rev-vdW-DF2 gives monoclinic Cu2SnTe3 (space group P21/m, monoclinic) an average nearest-neighbor distance at the 10-coordinate Sn site of 3.192 Å.

rigid-ion Morse (force field) gives tetragonal BaO9Sr2Ti3 (space group P4/mmm, tetragonal) (biaxially strained by +0.5% in the (100) plane) a total energy per atom referenced to zero strain of 0.435 meV atom⁻¹ and an average in-plane stress (tensile positive) of 1.145 GPa.

DFT-r2SCAN gives C14H10Br2 (space group P21/c) (at 1.5 GPa) (remark: doubtful: the result may have an error that comes from the set-up or the analysis) a me* of 2.70 m_e.

rev-vdW-DF2 gives monoclinic HfPt2S10Ta2 (space group C2/m, monoclinic) (P = 3 GPa) an electronic DOS in a window of about ±0.4 eV centered on the Fermi energy of 0.289 states/eV per atom.

r²SCAN+rVV10 predicts that monoclinic C7H11NO4 (space group P21, monoclinic) (P = 4 GPa) has a harmonic average of the effective mass of holes over crystal directions of 2.088 m_e.

r²SCANh predicts that cubic strontium nitride hydride (space group Fd-3m, cubic) has a calculated bandgap energy of 2.5 eV.

DFT-r2SCAN predicts that cubic BaCoH6Na (space group F-43m, cubic) has a ΔHf of -0.5 eV per atom.

EAM (force field) gives Co8NiAg (space group P3m1) a cell volume per atom of 12 Å³ per atom.

DFT-HSE06 predicts that cubic LaMg5 (space group F-43m, cubic) has a calculated bandgap energy of 0.0 eV.

MACE-MPA-0 (machine-learned potential) gives tetragonal CoRhTi4 (space group P4/mmm, tetragonal) a G_VRH of 54.30 GPa, an isotropic Young's modulus in the Voigt–Reuss–Hill (VRH) scheme of 147.9 GPa, an elastic stiffness constant C11 of 273.4 GPa, an elastic stiffness constant C12 of 127.6 GPa, an elastic stiffness constant C13 of 138.8 GPa and an elastic stiffness constant C33 of 244.7 GPa.

PET-MAD-S 1.6+D3(BJ) (machine-learned potential) gives monoclinic C26H10F4S4 (space group P21/c, monoclinic) (P = 2 GPa) a lowest zone-centre optic mode frequency (negative when imaginary) of 23.95 cm-1.

DFT-r2SCAN predicts that rhombohedral C2HfV2 (space group R-3m, rhombohedral) has an electronic DOS in a window of about ±0.2 eV centered on the Fermi energy of 0.381 states/eV per atom.

DFT-r2SCAN gives rhombohedral CGe7Si6 (space group R3m, rhombohedral) (P = 4 GPa) an electronic DOS in a window of about ±0.4 eV centered on the Fermi energy of 0.060 states/eV per atom.

BEEF-vdW predicts that Hg6S4SeTe (space group Cm) (remark: doubtful: it includes the strain energy of another functional's geometry) has a ΔHf of 0.0 eV per atom.

DFT-PBEsol gives BiAsTe (space group Pnma) a calculated bandgap energy of 0.0 eV.

PET-OMat-S (machine-learned potential) predicts that triclinic Au6TiY (space group P1, triclinic) (ordered, space group P1, 67% unlike pairs) has a G_VRH of 34.73 GPa, an isotropic Young's modulus in the Voigt–Reuss–Hill (VRH) scheme of 94.79 GPa, a largest normal-mode wavenumber at the simulation cell's Brillouin-zone center of 197.2 cm-1, an E − E(Pmm2 ordering) of 7.375 meV atom⁻¹, a ν_VRH of 0.365 and an aggregate compressional wave velocity VP of 3.337 km/s.